First-principles data

Crystal	Space group	System	Functional	Remark	Result
ordered Ge0.375Si0.625	P3m1	neutral Ge self-interstitial (Ge(i)), 32-atom cell, Si-rich	DFT-PBEsol	doubtful: it includes the strain energy of another functional's geometry	ΔE_f 2.33 eV
211 MAX phase AlTi2C	-	Ge incorporated on the Al sublattice (GeAl), 25% Ge	DFT-PBE	-	D(E) averaged from about 0.4 eV below to about 0.4 eV above E_F 0.380 states/eV per atom
Al2InScO6	P-3m1	Ge incorporated on the Al sublattice (GeAl), 1 in 6	DFT-PBE	doubtful: it includes the strain energy of another functional's geometry	substitution energy E_sub 5.34 eV
ordered Sc2Se1.5Te1.5	P2/m	2D sheet, 2 layers	PBE+D3(BJ)	-	electron affinity χ 4.93 eV